First-principles data

formula, space group, system, method, remark, result
boron-doped wurtzite AlN (16.7% of cation sites), -, "(0001) film, equibiaxial strain +1%, one SQS realization (Al40B8N48), single polarization domain", r2SCAN+rVV10, -, e33 (clamped-ion) -0.42 C/m2; internal-strain term of e33 1.93 C/m2; unrelaxed-ion elastic constant C33 499 GPa
3C-SiC, F-43m, "interstitial N, 3C polytype, charge 0, spin 1/2, about C2v symmetry, nucleus: Si with 1 N at 1.70 Å and 3 C at 1.85 to 1.90 Å, 2.52 Å from the atom with the most spin, mean of 2 alike", HSE06, the isotropic part lacks core polarization, Fermi-contact hyperfine coupling a for silicon-29 -75.8 MHz; anisotropic part b of the silicon-29 hyperfine interaction (where A∥ = a + 2b) -4.55 MHz
"O-covered Mo(110) (0.50 ML, threefold sites, 2×1)", -, "C atom (bonded to O and Mo, and to 3 Mo of the surface) of intact adsorbed Mo(CO)6, θ = 0.89 nm⁻²", r2SCAN on r2SCAN+rVV10 geometries, "at best metastable, as a reacted form is lower", "C Bader charge (ground state) 0.07 e; C Bader charge (core-hole state, incl. hole charge) -0.54 e; ΔN_Bader of the adsorbate (core-hole state minus ground state, overestimates charge transfer) 1.11"
anatase TiO2 supercell of 8 formula units with 1 Sc substituting for Ti and 1 Cl for O, -, "lowest in energy of the arrangements tried, relaxed to σ_ij = 0, P1 space group, ideal anatase frame with a ≤ b, one domain, fixed-strain response at 0 K", r2SCAN+rVV10 with PBEsol's Born charges and ε∞, "this method missed its lab check; a very soft mode makes the permittivity uncertain along one axis; functionals give different space groups; the cell is polar, so this may be a frozen ferroelectric's response", orientationally averaged static dielectric constant 80.1; static dielectric constant ε_0 in the a direction 48.5; static dielectric tensor component ε_bb 166; static relative permittivity along the c axis 26.2
cubic BAs, F-43m, "Fe-for-B substitution (Fe_B), q = +1, no scattering by free electrons or holes", HSE06 (partly with r2SCAN force constants) + T-matrix and Boltzmann transport, "the same calculation in r2SCAN missed its lab check on dopants that give free carriers; from a small supercell, whose images affect the defect strongly", critical defect density n_c for a 10% loss of lattice thermal conductivity (LTC) at 300 K 4.6e+17 cm⁻³; critical defect density n_c for a 50% loss of lattice thermal conductivity (LTC) at 300 K 5.1e+18 cm⁻³
vapor-phase conversion of WF6 and Al(C2H5)3 into W(C2H5)F5 and Al(C2H5)2F by exchange of ligands, -, -, transition-state theory with Eckart tunneling on PW6B95-D3(BJ)//ωB97X-D3(BJ), not checked against measurements, common logarithm of the high-pressure limiting rate coefficient in cm³ molecule⁻¹ s⁻¹ at 100 °C -16.9; common logarithm of the high-pressure limiting rate coefficient in cm³ molecule⁻¹ s⁻¹ at 200 °C -16.5; common logarithm of the high-pressure limiting rate coefficient in cm³ molecule⁻¹ s⁻¹ at 300 °C -16.3; common logarithm of the high-pressure limiting rate coefficient in cm³ molecule⁻¹ s⁻¹ at 400 °C -16.0
Sr-Pd compound Sr2Pd, Pnma, "after r2SCAN structural relaxation, unit cell with b < a < c", HSE06 + Boltzmann transport with a constant relaxation time, the same calculation in r2SCAN missed its lab check on Hall coefficients for a constant mean free path, "low-field ordinary Hall constant at 295 K for a field applied along the a direction (positive if hole-like) -8.21 ×10⁻¹⁰ m³/C; ordinary Hall coefficient for B ∥ b and ω_cτ ≪ 1 at 295 K (R_H < 0 for electrons) -7.35 ×10⁻¹⁰ m³/C; ordinary part of the weak-field Hall coefficient at 295 K for H//c (R_H < 0 if electron-like) -15.7 ×10⁻¹⁰ m³/C; ordinary ⟨R_H⟩ (295 K, B → 0, orientation average) -10.4 ×10⁻¹⁰ m³/C"
amorphous In-Ga-Zn-O (In:Ga:Zn = 5:1:3), -, "In atom (bonded to 5 O; to 6 O without the defect; 2.96 Å from the defect) at an O vacancy holding two H (charge 0; as two H on metals; the missing O was bonded to 3 In and 1 Zn; nearest metals In at 2.0 Å, In at 2.5 Å, Zn at 2.5 Å, In at 2.7 Å and In at 2.8 Å)", r2SCAN, not checked against measurements; a learned potential made the glass; includes a lasting rearrangement of the glass; with the core hole its sign may differ, In 1s BE shift (initial state only) vs. mean In BE of the defect-free film 0.06 eV; change in the atom's initial-state In 1s binding energy on introducing the defect 0.41 eV